Within r2SCAN+SOC, positive charge carriers (holes) in PrAsS in No. 62 (remark: The undoped crystal's own electrons and holes change the coefficient by 10 μV/K or more up to 10¹⁸ per cm³ at 300 K, up to 10¹⁹ at 600 K and up to 10²⁰ at 900 K, and the second set's often at heavier doping and lower temperature too. Those values, of which some even have their sign reversed, hang on the gap, and on giving electrons and holes the same relaxation time. r2SCAN usually makes a gap too narrow. In the DFT code and without spin-orbit coupling, HSE06 gives these bands a gap of 0.05 eV) is found to have a Seebeck coefficient at 600 K (doping 1e+18 per cm³) of -44 μV/K, a Seebeck coefficient at 600 K (doping 1e+19 per cm³) of 47 μV/K, a Seebeck coefficient at 600 K (doping 1e+20 per cm³) of 69 μV/K and a Seebeck coefficient at 600 K (doping 1e+21 per cm³) of 56 μV/K.